First-principles data

- Na4PaO5 [I4/m]: r2SCAN meta-GGA Pa magnetic moment 0.09 Bohr magnetons